Simulation summary

YInGa2Al2P6 (space group Cm), -2.4% biaxial strain in the (010) plane
functional: PBEsol
E_strain: 11.15 meV atom⁻¹
half-trace of the in-plane stress tensor (compression negative): -3.177 GPa

CoAgCu (space group P3m1), -1.5% biaxial strain in the (0001) plane
functional: MACE-MPA-0 (machine-learned potential)
E_strain: 6.021 meV atom⁻¹
half-trace of the in-plane stress tensor (compression negative): -4.829 GPa

Al3P2As (space group P3m1), +0.5% uniaxial strain parallel to [0001]
functional: GFN1-xTB (tight binding)
E_strain: 0.192 meV atom⁻¹
applied uniaxial stress (σ > 0 for tension): 0.565 GPa

Ti2ZrMoSi4 (space group Pm), +2.4% uniaxial strain parallel to [100]
functional: MACE-MPA-0 (machine-learned potential)
E_strain: 6.246 meV atom⁻¹
applied uniaxial stress (σ > 0 for tension): 5.410 GPa

WSSe, two-dimensional structure, uniaxial Δa/a_0 = +1.5% at fixed transverse dimensions, with a the shortest lattice vector
functional: PET-OMat-S (machine-learned potential)
E_strain: 2.584 meV atom⁻¹
uniaxial stress (tension positive): 1.768 N/m

MoSSe (space group P-6m2), -1% uniaxial strain along [0001]
functional: SevenNet-l3i5+D3(BJ) (machine-learned potential)
E_strain: 0.321 meV atom⁻¹
applied uniaxial stress (σ > 0 for tension): -0.585 GPa

ordered Sn0.5Ge0.5 (space group Pmma), -1.6% uniaxial strain parallel to [100]
functional: LAK
E_strain: 2.064 meV atom⁻¹
applied uniaxial stress (σ > 0 for tension): -1.326 GPa

Ta2NbN3 (space group Cm), +2% biaxial strain in the (001) plane
functional: SevenNet-0 (machine-learned potential)
E_strain: 13.73 meV atom⁻¹
half-trace of the in-plane stress tensor (compression negative): 9.659 GPa

KTaO3 (space group Pm-3m), -4.5% uniaxial strain along [111], other dimensions held
functional: PET-OMat-S (machine-learned potential)
E_strain: 27.61 meV atom⁻¹
applied uniaxial stress (σ > 0 for tension): -15.62 GPa

Ba4Ti3O10 (space group Cmce), uniaxially strained by -2.25% along [010], zero transverse strain
functional: PBEsol
E_strain: 5.787 meV atom⁻¹
applied uniaxial stress (σ > 0 for tension): -6.099 GPa

SnSi3C4 (space group Amm2), +3% uniaxial strain along [001]
functional: revPBE
E_strain: 8.523 meV atom⁻¹
applied uniaxial stress (σ > 0 for tension): 7.813 GPa

cubic perovskite BaMoO3, +2% (110) biaxial strain, out-of-plane dimension fixed
functional: PBEsol
E_strain: 13.27 meV atom⁻¹
half-trace of the in-plane stress tensor (compression negative): 8.093 GPa

cristobalite-type boron phosphate, +0.5% uniaxial strain parallel to [100]
functional: MACE-MPA-0 (machine-learned potential)
E_strain: 0.105 meV atom⁻¹
applied uniaxial stress (σ > 0 for tension): 0.615 GPa

SnSe2, sheet, -1.2% biaxial strain in its plane
functional: PBE
E_strain: 2.997 meV atom⁻¹
mean in-plane stress (σ_xx + σ_yy)/2 (negative in compression): -0.938 N/m

BiSbSeTe2 (space group Cm), -0.8% uniaxial strain along [100]
functional: r2SCAN+D3(BJ)
E_strain: 0.178 meV atom⁻¹
applied uniaxial stress (σ > 0 for tension): -0.201 GPa

delta-molybdenum mononitride (space group P6_3mc), -4.5% uniaxial strain parallel to [0001]
functional: r2SCAN
E_strain: 37.39 meV atom⁻¹
applied uniaxial stress (σ > 0 for tension): -24.51 GPa